Computed values

Q: What does TASK give for a neutral In_i center in InMg7 (C2/m) (32 atoms per supercell)?
A: The density of electronic states g(E) within roughly 0.4 eV on either side of the Fermi level is 0.330 states/eV per atom.

Q: What does GGA-PBEsol give for a Cd_Al center in FeSi-type AlPd (on 1 of 16 sublattice sites)?
A: The density of electronic states g(E) within roughly 0.4 eV on either side of the Fermi level is 0.304 states/eV per atom.

Q: What does GGA-PBEsol give for a neutral V_Si center in Pd2YbSi2 (I4/mmm) (25 atoms per supercell)?
A: The density of electronic states g(E) within roughly 0.4 eV on either side of the Fermi level is 0.510 states/eV per atom.

Task: estimate the HSE result for a Pb_Si center (site 1 of 3) in ZnRu6Si5 (C2/m) (on 1 of 10 sublattice sites).
Answer: density of electronic states g(E) within roughly 0.4 eV on either side of the Fermi level 0.184 states/eV per atom

Task: estimate the HSE result for a Ga_Zn center in Zn2RuY (I4/mmm) (on 1 of 16 sublattice sites).
Answer: density of electronic states g(E) within roughly 0.4 eV on either side of the Fermi level 0.284 states/eV per atom

Task: estimate the GGA-PBEsol result for a Ti_Zr center (site 4 of 4) in VZr4CN4 (Cm) (on 1 of 12 sublattice sites).
Answer: density of electronic states g(E) within roughly 0.4 eV on either side of the Fermi level 0.396 states/eV per atom

Q: What does r²SCAN give for a Zn_Ir center (site 1 of 2) in IrNb (Pmma) (on 1 of 12 sublattice sites) (remark: doubtful: the average over energy may be far from the value at the Fermi level itself, and can even change the other way)?
A: The density of electronic states g(E) within roughly 0.4 eV on either side of the Fermi level is 0.789 states/eV per atom.

Q: What does HSE give for Cu2SrO3 (Cmmm)?
A: The density of electronic states g(E) within roughly 0.4 eV on either side of the Fermi level is 0.232 states/eV per atom.

Task: estimate the GGA-PBEsol result for a neutral V_Sn center (next to 4 Si) in Sn2Si9C (P3m1) (36 atoms per supercell).
Answer: density of electronic states g(E) within roughly 0.4 eV on either side of the Fermi level 0.166 states/eV per atom

Q: What does GGA-PBEsol give for a La_Sr center (11-fold site) in Sn4Sr3Sb (I4/mcm) (on 1 of 12 sublattice sites)?
A: The density of electronic states g(E) within roughly 0.4 eV on either side of the Fermi level is 0.443 states/eV per atom.

Task: estimate the r²SCAN result for a neutral Se vacancy (site 6 of 9) in Pt5Se9Te (P3m1) (60-atom cell).
Answer: density of electronic states g(E) within roughly 0.4 eV on either side of the Fermi level 0.239 states/eV per atom

Task: estimate the HISS result for a neutral V_C center (next to 1 Ta, 2 W and 3 Zr) in WTaZr2C4 (P2/m) (32 atoms per supercell).
Answer: density of electronic states g(E) within roughly 0.4 eV on either side of the Fermi level 0.194 states/eV per atom